DFT results

AlTi2N MAX phase, Cl atom occupying a N lattice site, 1 out of 8
functional: DFT-r2SCAN
density of states within about 0.4 eV of the Fermi level: 0.441 states/eV per atom

strontium cobalt copper phosphide Sr2CoCuP2 [P-6m2, no. 187], (11-20) surface, 3.9 Å thick layer
functional: DFT-PBEsol
density of states within about 0.2 eV of the Fermi level: 0.502 states/eV per atom
spin polarisation near the Fermi level: -9.88 %
largest spin moment on one atom: 0.952 μB

Rb2ReBr6 [Fm-3m], (111) surface, 12.1 Å film
functional: HISS
remark: not the ground state; doubtful: it includes the strain energy of another functional's geometry
surface energy: 0.06 J/m2

Al3Ga4N5P2 [Cm, no. 8], Ge atom occupying a Ga lattice site (site 3 of 4), 1 out of 8
functional: DFT-r2SCAN
substitution energy: 2.28 eV

ordered LiGaSe0.5Te1.5 [C2, no. 5]
functional: DFT-r2SCAN
transverse speed of sound in a polycrystal: 1.861 km/s
elastic Debye temperature: 203.0 K

hexagonal beta-CuCNS, Zn atom occupying a Cu lattice site, 1 out of 8
functional: DFT-r2SCAN
substitution energy: 1.53 eV

Ca5MgZn2 [Fmmm]
functional: rev-vdW-DF2
density of states within about 0.4 eV of the Fermi level: 0.976 states/eV per atom

ScTa5Nb3 intermetallic [Imm2, no. 44]
functional: DFT (LDA)
remark: doubtful: it includes the strain energy of another functional's geometry
energy of mixing from ScNb8 and ScTa8 in the I4/mmm structure: -7.308 meV/atom

trirutile-type nickel tantalate, vanadium atom occupying a Ni lattice site, 1 out of 4
functional: DFT-r2SCAN
substitution energy: -2.47 eV

Y5Sn3 intermetallic [I4/mcm, no. 140], (100) surface, 11.9 Å thick layer
functional: DFT-r2SCAN
surface energy: 1.14 J/m2

plutonium monosilicide [Pnma, no. 62], (001) surface, 5.6 Å thick layer
functional: DFT-PBEsol
surface energy: 1.47 J/m2

Y2H2ClI3 [P3m1, no. 156], neutral Cl on the I site (site 3 of 3), 32 atoms/cell
functional: HSEsol
computed widest gap near the Fermi level: 3.927 eV
computed gap between filled and empty levels: 3.927 eV

CdAg2SiS3Se [Cm, no. 8], (010) surface, 15.7 Å thick layer
functional: DFT-PBEsol
ionization energy: 5.93 eV

La2Y6AgAu3 intermetallic [I4mm, no. 107]
functional: DFT-r2SCAN
density of states within about 0.4 eV of the Fermi level: 0.971 states/eV per atom
highest zone-centre vibration of the computed cell: 156.9 cm⁻¹
energy of mixing from LaY3Ag2 and LaY3Au2 in the P4/mmm structure: -2.102 meV/atom

sodium indium oxide Na5InO4 [Pmmn, no. 59], (010) surface, 11.4 Å thick layer
functional: r2SCAN+rVV10
remark: doubtful: it includes the strain energy of another functional's geometry
surface energy: 0.88 J/m2

ordered Hf0.8Ti0.2S2 [P-3m1, no. 164], neutral Hf vacancy (site 1 of 2), 45-atom supercell, referenced to the pure elements
functional: rVV10
defect formation energy: 7.13 eV

yttrium copper manganese telluride YCuMnTe3 [Cmcm, no. 63]
functional: rVV10
computed band gap: 0.00 eV

Sr2CaMg3 [P4/mmm], (110) surface, 5.7 Å film
functional: HSEsol
remark: doubtful: it includes the strain energy of another functional's geometry
surface energy: 0.53 J/m2

La5As4Bi [I4/mmm], neutral Bi interstitial, 30-atom cell, from the pure elements
functional: DFT (LDA)
remark: doubtful: it includes the strain energy of another functional's geometry
defect formation energy: 1.98 eV

titanium cobalt selenide TiCo2Se3 [P21/m, no. 11], 2D sheet, 1 layer thick
functional: rVV10
net moment: 0.57 μB/atom

strontium niobium oxide Sr3Nb4O12 [Im-3, no. 204], Hf atom occupying a Nb lattice site, 1 out of 8
functional: optB88-vdW
density of states within about 0.4 eV of the Fermi level: 0.167 states/eV per atom

Ga2CuAgTe2Se2 [C2, no. 5]
functional: SevenNet-0 (machine-learned potential)
elastic Debye temperature: 165.4 K

sodium thallium oxide NaTlO2 [I41/amd, no. 141], Hg atom occupying a Na lattice site, 1 out of 8
functional: PBEsol+D3(BJ)
computed gap between filled and empty levels: 0.000 eV

scandium nickel silicide Sc2Ni6Si [P-3m1, no. 164]
functional: DFT-r2SCAN
volume: 12.8 Å³/atom